Computed values

## amorphous indium gallium oxide with an atomic In:Ga ratio of 1:1, O atom (of a hydroxyl; neighbours In at 2.22 Å (which has 5 O), In at 2.23 Å (5 O), In at 2.23 Å (6 O); H at 1.019 Å; 1.02 Å from the defect) at interstitial H (charge +1; as a hydroxyl; nearest metals Ga at 2.4 Å, In at 2.6 Å, In at 2.6 Å, In at 2.7 Å and In at 2.9 Å)
LAK on r2SCAN geometries results
remark: such values missed their lab check; a learned potential made the glass
C_Q(¹⁷O): -3.81 MHz
quadrupole asymmetry parameter η: 0.66

## amorphous gallium zinc oxide with an atomic Ga:Zn ratio of 1:5, O atom (bonded to 1 Ga and 3 Zn; 2.89 Å from the defect) at interstitial H (charge -1; as H on metal; nearest metals Zn at 1.6 Å, Zn at 1.6 Å, Zn at 2.8 Å, Zn at 2.9 Å and Zn at 3.2 Å)
HSE06 on r2SCAN geometries results
remark: such values missed their lab check; a learned potential made the glass; usually not the lowest form at this charge; includes a lasting rearrangement of the glass
C_Q(¹⁷O): -2.72 MHz

## InGaZnO4 in the amorphous phase, O atom (bonded to 3 In and 1 Zn; 3.13 Å from the defect) at an O vacancy with one H 2.2 Å away (charge -1; as H on metal; the missing O was bonded to 1 In, 1 Ga and 1 Zn; the metals nearest to the vacant site are In at 1.6 Å, Ga at 1.7 Å, Zn at 2.5 Å, Zn at 2.7 Å and Ga at 3.7 Å)
LAK on r2SCAN geometries results
remark: such values missed their lab check; a learned potential made the glass; metals trap two of the electrons, and in HSE06 such forms are almost never as stable as charge +1; the sign means little, as η is near 1
C_Q(¹⁷O): 2.50 MHz

## amorphous mixed oxide of indium, gallium and zinc in the atomic proportions 1:4:1, O atom (bonded to 3 Ga at 1.81 to 1.95 Å), defect-free, quenched sample 7
r2SCAN results
remark: such values missed their lab check; a learned potential made the glass
C_Q(¹⁷O): 6.03 MHz
quadrupole asymmetry parameter η: 0.26

## amorphous Ga-Zn oxide (Ga:Zn = 2:1), O atom (bonded to 3 Ga; 2.64 Å from the defect) (the lower in coupling of 2 such) at an O vacancy holding one H (charge +1; as H on metal; the missing O was bonded to 2 Ga and 1 Zn; nearest metals Zn at 1.7 Å, Ga at 1.8 Å, Ga at 3.1 Å, Ga at 3.3 Å and Ga at 3.3 Å)
LAK on r2SCAN geometries results
remark: such values missed their lab check; a learned potential made the glass
C_Q(¹⁷O): 4.26 MHz

## In2O3 in the amorphous phase, O atom (bonded to 4 In; 2.70 Å from the defect) at an O vacancy (charge +2; the missing O was bonded to 4 In; nearest metals In at 2.4 Å, In at 2.4 Å, In at 2.4 Å, In at 2.5 Å and In at 3.1 Å)
r2SCAN results
remark: such values missed their lab check; a learned potential made the glass
C_Q(¹⁷O): -3.25 MHz
quadrupole asymmetry parameter η: 0.24

## amorphous indium gallium oxide with an atomic In:Ga ratio of 3:1, O atom (neighbours In at 2.10 Å (which has 5 O), In at 2.13 Å (6 O), In at 2.14 Å (5 O); 2.3 Å from the defect) at interstitial H (charge -1; as H on metal; nearest metals Ga at 1.6 Å, In at 2.3 Å, In at 3.0 Å, Ga at 3.4 Å and In at 3.5 Å)
LAK on r2SCAN geometries results
remark: such values missed their lab check; a learned potential made the glass; usually not the lowest form at this charge; includes a lasting rearrangement of the glass
C_Q(¹⁷O): 3.87 MHz
quadrupole asymmetry parameter η: 0.35

## amorphous In-Ga-Zn oxide (In:Ga:Zn = 2:3:1), O atom (bonded to 1 In and 2 Ga; 2.32 Å from the defect) at an O vacancy holding one H (charge -1; as H on metal; the missing O was bonded to 1 In, 2 Ga and 1 Zn; nearest metals Zn at 1.6 Å, Ga at 2.0 Å, Ga at 2.1 Å, In at 2.5 Å and Ga at 2.9 Å)
HSE06 on r2SCAN geometries results
remark: such values missed their lab check; a learned potential made the glass; it may ionize in a larger cell; metals trap two of the electrons, and in HSE06 such forms are almost never as stable as charge +1
C_Q(¹⁷O): 6.52 MHz

## amorphous mixed oxide of indium, gallium and zinc in the atomic proportions 5:1:3, O atom (bonded to 2 In and 2 Zn at 1.98 to 2.35 Å), defect-free, quenched sample 5
HSE06 on r2SCAN geometries results
remark: such values missed their lab check; a learned potential made the glass
C_Q(¹⁷O): 3.09 MHz

## Ga2O3 in the amorphous phase, O atom (bonded to 3 Ga; 3.15 Å from the defect) at an O vacancy with one H 2.6 Å away (charge -1; as H on metal; the missing O was bonded to 4 Ga; the metals nearest to the vacant site are Ga at 1.5 Å, Ga at 1.8 Å, Ga at 2.3 Å, Ga at 2.3 Å and Ga at 3.3 Å)
r2SCAN results
remark: such values missed their lab check; a learned potential made the glass; metals trap two of the electrons
C_Q(¹⁷O): 4.34 MHz
quadrupole asymmetry parameter η: 0.41

## amorphous indium zinc oxide with an atomic In:Zn ratio of 2:1, O atom (of a hydroxyl; neighbours Zn at 2.05 Å (which has 4 O), In at 2.21 Å (5 O), In at 2.26 Å (4 O); H at 0.975 Å; 0.97 Å from the defect) at interstitial H (charge -1; as a hydroxyl; nearest metals Zn at 2.5 Å, Zn at 2.6 Å, Zn at 2.6 Å, In at 2.7 Å and In at 2.8 Å)
LAK on r2SCAN geometries results
remark: such values missed their lab check; a learned potential made the glass; it may ionize in a larger cell; metals trap two of the electrons, and in HSE06 such forms are almost never as stable as charge +1
C_Q(¹⁷O): -6.77 MHz
quadrupole asymmetry parameter η: 0.54

## amorphous In-Ga oxide (In:Ga = 1:5), O atom (bonded to 1 In and 2 Ga; 3.88 Å from the defect) at an O vacancy (charge +2; the missing O was bonded to 3 Ga; nearest metals Ga at 1.8 Å, Ga at 2.0 Å, Ga at 2.3 Å, Ga at 2.5 Å and Ga at 3.2 Å)
LAK on r2SCAN geometries results
remark: such values missed their lab check; a learned potential made the glass; includes a lasting rearrangement of the glass
C_Q(¹⁷O): 4.01 MHz

## amorphous mixed oxide of indium, gallium and zinc in the atomic proportions 2:1:2, O atom (bonded to 1 In and 3 Zn; 3.93 Å from the defect) at an O vacancy (charge +2; the missing O was bonded to 1 In, 1 Ga and 2 Zn; nearest metals Ga at 2.1 Å, Zn at 2.4 Å, In at 2.6 Å, Zn at 2.8 Å and In at 3.1 Å)
LAK on r2SCAN geometries results
remark: such values missed their lab check; a learned potential made the glass; includes a lasting rearrangement of the glass
C_Q(¹⁷O): -1.72 MHz

## amorphous mixed oxide of indium, gallium and zinc in the atomic proportions 3:2:1, O atom (bonded to 2 In and 1 Ga at 1.82 to 2.10 Å), defect-free, quenched sample 7
HSE06 on r2SCAN geometries results
remark: such values missed their lab check; a learned potential made the glass
C_Q(¹⁷O): 5.33 MHz

## amorphous In-Ga-Zn oxide (In:Ga:Zn = 1:3:2), O atom (bonded to 2 Ga and 1 Zn at 1.84 to 1.98 Å), defect-free, quenched sample 6
HSE06 on r2SCAN geometries results
remark: such values missed their lab check; a learned potential made the glass
C_Q(¹⁷O): 4.71 MHz

## amorphous indium gallium oxide with an atomic In:Ga ratio of 1:2, O atom (bonded to 1 In and 2 Ga; 2.63 Å from the defect) (the lower in coupling of 2 such) at an O vacancy holding two H (charge 0; as two H on metals; the missing O was bonded to 3 Ga; nearest metals Ga at 1.9 Å, Ga at 2.3 Å, Ga at 2.4 Å, Ga at 2.9 Å and Ga at 3.0 Å)
HSE06 on r2SCAN geometries results
remark: such values missed their lab check; a learned potential made the glass
C_Q(¹⁷O): 4.09 MHz

## amorphous gallium zinc oxide with an atomic Ga:Zn ratio of 5:1, O atom (of a hydroxyl; neighbours Ga at 1.90 Å (which has 4 O), Ga at 2.01 Å (5 O); H at 1.001 Å; 1.0 Å from the defect) at interstitial H (charge -1; as a hydroxyl; nearest metals Ga at 2.3 Å, Ga at 2.4 Å, Ga at 2.6 Å, Zn at 2.7 Å and Ga at 3.1 Å)
LAK on r2SCAN geometries results
remark: such values missed their lab check; a learned potential made the glass; metals trap two of the electrons
C_Q(¹⁷O): 5.89 MHz
quadrupole asymmetry parameter η: 0.54

## amorphous mixed oxide of indium, gallium and zinc in the atomic proportions 1:1:4, O atom (bonded to 1 In, 1 Ga and 2 Zn; 3.24 Å from the defect) at an O vacancy holding one H (charge +1; as H on metal; the missing O was bonded to 1 Ga and 2 Zn; nearest metals Ga at 1.8 Å, Zn at 2.1 Å, Zn at 2.8 Å, Zn at 3.2 Å and Zn at 3.3 Å)
LAK on r2SCAN geometries results
remark: such values missed their lab check; a learned potential made the glass
C_Q(¹⁷O): 1.72 MHz

## amorphous indium gallium oxide with an atomic In:Ga ratio of 2:1, O atom (bonded to 1 In and 2 Ga; to 2 In and 2 Ga without the defect; 2.14 Å from the defect) at an O vacancy (charge +2; the missing O was bonded to 2 In and 2 Ga; nearest metals Ga at 2.3 Å, Ga at 2.3 Å, In at 2.4 Å, In at 2.4 Å and In at 3.6 Å)
r2SCAN results
remark: such values missed their lab check; a learned potential made the glass; the sign means little, as η is near 1
C_Q(¹⁷O): 4.19 MHz
quadrupole asymmetry parameter η: 0.97

## amorphous gallium zinc oxide with an atomic Ga:Zn ratio of 1:1, O atom (bonded to 3 Ga; 3.88 Å from the defect) at an O vacancy holding one H (charge +1; as H on metal; the missing O was bonded to 1 Ga and 2 Zn; nearest metals Zn at 2.0 Å, Ga at 2.1 Å, Zn at 2.3 Å, Ga at 2.9 Å and Ga at 3.2 Å)
HSE06 on r2SCAN geometries results
remark: such values missed their lab check; a learned potential made the glass
C_Q(¹⁷O): 5.58 MHz

## amorphous mixed oxide of indium, gallium and zinc in the atomic proportions 2:1:3, O atom (bonded to 2 In and 2 Zn; 3.81 Å from the defect) at interstitial H (charge -1; as a hydroxyl; nearest metals Zn at 2.4 Å, Ga at 2.4 Å, In at 2.6 Å, In at 2.8 Å and Zn at 3.0 Å)
HSE06 on r2SCAN geometries results
remark: such values missed their lab check; a learned potential made the glass; metals trap two of the electrons, and in HSE06 such forms are almost never as stable as charge +1
C_Q(¹⁷O): -2.19 MHz

## amorphous In-Ga-Zn oxide (In:Ga:Zn = 10:1:1), O atom (bonded to 2 In, 1 Ga and 1 Zn; 3.49 Å from the defect) at an O vacancy holding one H (charge +1; as H on metal; the missing O was bonded to 2 In and 1 Ga; nearest metals In at 1.8 Å, In at 2.2 Å, Ga at 2.8 Å, In at 3.2 Å and In at 3.6 Å)
r2SCAN results
remark: such values missed their lab check; a learned potential made the glass
C_Q(¹⁷O): 3.77 MHz
quadrupole asymmetry parameter η: 0.51

## amorphous In-Ga-Zn oxide (In:Ga:Zn = 1:2:1), O atom (bonded to 2 In and 1 Ga; 3.01 Å from the defect) at interstitial H (charge -1; as H on metal; nearest metals Ga at 1.6 Å, Zn at 2.2 Å, Zn at 2.6 Å, Ga at 3.1 Å and Ga at 3.2 Å)
r2SCAN results
remark: such values missed their lab check; a learned potential made the glass; usually not the lowest form at this charge; includes a lasting rearrangement of the glass
C_Q(¹⁷O): 5.36 MHz
quadrupole asymmetry parameter η: 0.47

## amorphous mixed oxide of indium, gallium and zinc in the atomic proportions 4:1:1, O atom (bonded to 2 In, 1 Ga and 1 Zn; 3.70 Å from the defect) at an O vacancy holding one H (charge +1; as H on metal; the missing O was bonded to 2 In, 1 Ga and 1 Zn; nearest metals Ga at 1.6 Å, Zn at 2.1 Å, In at 2.4 Å, In at 2.5 Å and Ga at 3.2 Å)
LAK on r2SCAN geometries results
remark: such values missed their lab check; a learned potential made the glass
C_Q(¹⁷O): -1.55 MHz

## amorphous indium zinc oxide with an atomic In:Zn ratio of 1:3, O atom (bonded to 4 Zn; 2.80 Å from the defect) at an O vacancy holding one H (charge +1; as H on metal; the missing O was bonded to 1 In and 3 Zn; nearest metals Zn at 1.8 Å, Zn at 2.0 Å, In at 2.4 Å, Zn at 2.5 Å and Zn at 3.0 Å)
HSE06 on r2SCAN geometries results
remark: such values missed their lab check; a learned potential made the glass; the sign means little, as η is near 1
C_Q(¹⁷O): -1.47 MHz

## amorphous mixed oxide of indium, gallium and zinc in the atomic proportions 1:3:6, O atom (bonded to 1 In and 3 Zn; 2.56 Å from the defect) at an O vacancy (charge +2; the missing O was bonded to 1 Ga and 3 Zn; nearest metals Zn at 2.3 Å, Zn at 2.5 Å, Zn at 2.6 Å, Ga at 2.8 Å and Zn at 3.2 Å)
HSE06 on r2SCAN geometries results
remark: such values missed their lab check; a learned potential made the glass; includes a lasting rearrangement of the glass
C_Q(¹⁷O): -1.69 MHz

## amorphous mixed oxide of indium, gallium and zinc in the atomic proportions 5:1:6, O atom (bonded to 2 In and 2 Zn; 2.70 Å from the defect) at an O vacancy with one H 2.7 Å away (charge -1; as H on metal; the missing O was bonded to 1 In, 1 Ga and 1 Zn; the metals nearest to the vacant site are Ga at 1.6 Å, Zn at 1.7 Å, In at 2.3 Å, Zn at 3.2 Å and Zn at 3.7 Å)
HSE06 on r2SCAN geometries results
remark: such values missed their lab check; a learned potential made the glass; it may ionize in a larger cell; metals trap two of the electrons, and in HSE06 such forms are almost never as stable as charge +1; the sign means little, as η is near 1
C_Q(¹⁷O): 3.26 MHz

## amorphous mixed oxide of indium, gallium and zinc in the atomic proportions 1:1:2, O atom (bonded to 1 In and 2 Zn; 3.53 Å from the defect) at an O vacancy (charge 0; the missing O was bonded to 2 In, 1 Ga and 1 Zn; nearest metals Ga at 1.6 Å, In at 1.9 Å, Zn at 2.3 Å, In at 2.7 Å and Ga at 3.0 Å)
HSE06 on r2SCAN geometries results
remark: such values missed their lab check; a learned potential made the glass; includes a lasting rearrangement of the glass
C_Q(¹⁷O): 4.59 MHz

## amorphous Ga-Zn oxide (Ga:Zn = 1:2), O atom (bonded to 2 Ga and 1 Zn; 3.83 Å from the defect) at interstitial H (charge -1; as a hydroxyl; nearest metals Zn at 2.3 Å, Zn at 2.4 Å, Zn at 2.6 Å, Zn at 2.7 Å and Ga at 3.0 Å)
LAK on r2SCAN geometries results
remark: such values missed their lab check; a learned potential made the glass; metals trap two of the electrons, and in HSE06 such forms are almost never as stable as charge +1; includes a lasting rearrangement of the glass
C_Q(¹⁷O): 4.73 MHz

## amorphous indium zinc oxide with an atomic In:Zn ratio of 5:1, O atom (bonded to 4 In at 2.14 to 2.29 Å), defect-free, quenched sample 3
HSE06 on r2SCAN geometries results
remark: such values missed their lab check; a learned potential made the glass
C_Q(¹⁷O): 1.68 MHz

## amorphous In-Zn oxide (In:Zn = 1:1), O atom (bonded to 3 In and 1 Zn; 3.04 Å from the defect) at interstitial H (charge +1; as a hydroxyl; nearest metals In at 2.6 Å, In at 2.7 Å, In at 2.7 Å, In at 2.8 Å and In at 2.9 Å)
HSE06 on r2SCAN geometries results
remark: such values missed their lab check; a learned potential made the glass
C_Q(¹⁷O): 4.50 MHz